Calculated properties

1. amorphous InGaZnO4 with 6.9 OH per nm², O atom (in Cl2HOZr; bonded to H and Zr, and to In of the surface) of the adsorbed product of the step O-ZrCl3* + H2O → O-ZrCl2(OH)* + HCl (earlier: ZrCl4 binds at O-H and loses Cl as HCl), coverage 0.86 per nm²: PBEsol ΔSCF on r2SCAN+rVV10 geometries (remark: not checked against measurements; one small patch, and a learned potential made the glass; the surface is metastable, as it has a lower form; the product may have lower forms) XPS chemical shift of O 1s vs. O bonded to 2 H in H2O(g) -3.75 eV
2. low-cristobalite SiO2(101) carrying 4.9 single silanol (≡Si–OH) sites per nm², etch step (*O)2TiF2 + HF(g) + H2O(g) → (*O)TiF3 + *OH + H2O(g) (HF breaking the Ti-O back bond, with H2O as the proton's relay; once the site has reacted with 1 HF; Ti in place of the reacting Si atom; the site also has a dative bond to *OH), computational cell spanning 1.63 nm² in the surface plane: RPBE//r2SCAN+rVV10 (remark: not checked against measurements; other bonds change too) reaction energy from separated reactants to separated products at the most favorable site found -0.22 eV